Simulation summary

* homogeneous gas-phase protolytic reaction between SiHI(CH3)2 and HI producing SiHI2CH3 and CH4: ωB97X-D3(BJ) Si-I distance (new bond in the first product) 2.42 Å, Si-I Mayer bond order (new bond in the first product) 1.16, Hirshfeld charge on the Si in the first product 0.27 e, H-C distance (new bond in the second product) 1.10 Å, H-C Mayer bond order (new bond in the second product) 1.00